Simulation summary

r²SCAN run on D022 TaPd3 [I4/mmm], +3.6% uniaxial strain along [100], other dimensions held finished: density of states within about 0.2 eV of the Fermi level = 0.361 states/eV per atom, mean Fermi velocity = 5.363 10⁵ m/s, energy relative to the unstrained cell = 17.72 meV/atom, uniaxial stress, positive in tension = 9.913 GPa
HSE06 run on CaHfNbIr2 [I-4m2, tetragonal], on the lattice of CaTiNbIr2 finished: density of states within about 0.2 eV of the Fermi level = 0.468 states/eV per atom
r2SCAN+SOC run on CaCuIn2 [Cmcm, orthorhombic], at 1 GPa finished: density of states within about 0.2 eV of the Fermi level = 0.277 states/eV per atom
HSE06 run on SrAl [Pm-3m, cubic] (remark: doubtful) finished: density of states within about 0.2 eV of the Fermi level = 0.418 states/eV per atom, mean Fermi velocity = 9.269 10⁵ m/s
LDA run on RhPd3Zn4 [P4/mmm, tetragonal] finished: density of states within about 0.2 eV of the Fermi level = 0.225 states/eV per atom
HSE06 run on Sr2CuO4 [I4/mmm, tetragonal], at 16 GPa finished: density of states within about 0.2 eV of the Fermi level = 0.082 states/eV per atom
r²SCAN run on Ti2TaW5 [C2/m, monoclinic], +3% biaxial strain in the (001) plane finished: density of states within about 0.2 eV of the Fermi level = 0.808 states/eV per atom, energy relative to the unstrained cell = 24.66 meV/atom, mean in-plane stress, positive in tension = 8.752 GPa
r²SCAN run on Mg2Cu3S4Te [R3m, rhombohedral], +3% uniaxial strain along [0001] finished: density of states within about 0.2 eV of the Fermi level = 0.622 states/eV per atom, energy relative to the unstrained cell = 5.014 meV/atom, uniaxial stress, positive in tension = 2.657 GPa
rev-vdW-DF2+SOC run on Ti3RuRh2 [P4/mmm, tetragonal] finished: density of states within about 0.2 eV of the Fermi level = 1.043 states/eV per atom
PBEsol run on Ta2Se [P4/nmm, tetragonal], -2.4% uniaxial strain along [110] finished: density of states within about 0.2 eV of the Fermi level = 0.685 states/eV per atom
HSE06 run on Cu4Zn2Al [I4/mmm, tetragonal] finished: density of states within about 0.2 eV of the Fermi level = 0.227 states/eV per atom
HSE06 run on BiInSb2Se6 [Imm2, orthorhombic] (remark: doubtful) finished: density of states within about 0.2 eV of the Fermi level = 0.358 states/eV per atom
PBEsol run on Sc2CH2 [P-3m1, trigonal] finished: density of states within about 0.2 eV of the Fermi level = 0.145 states/eV per atom
HSE06 run on TiNbO4 [I-4m2, tetragonal], +1% uniaxial strain along [001] finished: density of states within about 0.2 eV of the Fermi level = 0.138 states/eV per atom, spin polarisation near the Fermi level = 64.06 %, largest spin moment on one atom = 0.626 μB, energy relative to the unstrained cell = 0.507 meV/atom, uniaxial stress, positive in tension = 1.323 GPa
SG4 run on LaMgAg2In2 [P-3m1, trigonal] finished: density of states within about 0.2 eV of the Fermi level = 0.587 states/eV per atom
r²SCAN run on Sr2Ag [Pnnm, orthorhombic], at 1 GPa finished: density of states within about 0.2 eV of the Fermi level = 0.687 states/eV per atom
r2SCAN-L run on TiAl2 [Cmmm] finished: density of states within about 0.2 eV of the Fermi level = 0.426 states/eV per atom
rVV10 run on InGaO2 [P3m1] finished: density of states within about 0.2 eV of the Fermi level = 0.301 states/eV per atom
PBEsol run on RuRh4Ga5 [P4/mmm, tetragonal], on the lattice of RuRh4Al5 finished: density of states within about 0.2 eV of the Fermi level = 0.270 states/eV per atom
r²SCAN run on MoGe [Pm-3m, cubic], on the lattice of MoSi finished: density of states within about 0.2 eV of the Fermi level = 1.118 states/eV per atom
PBEsol run on Pt2AuIn [P4/mmm, tetragonal] finished: density of states within about 0.2 eV of the Fermi level = 0.178 states/eV per atom, mean Fermi velocity = 5.061 10⁵ m/s
LDA run on vanadium diselenide (VSe2) [P6_3/mmc, hexagonal], on the lattice of VS2 finished: density of states within about 0.2 eV of the Fermi level = 0.946 states/eV per atom, largest spin moment on one atom = 0.000 μB
LDA run on Nb4Pd [Fmmm, orthorhombic] finished: density of states within about 0.2 eV of the Fermi level = 1.039 states/eV per atom
LDA (VWN) run on Ta3MoGa2C2 [P3m1, trigonal] finished: density of states within about 0.2 eV of the Fermi level = 0.442 states/eV per atom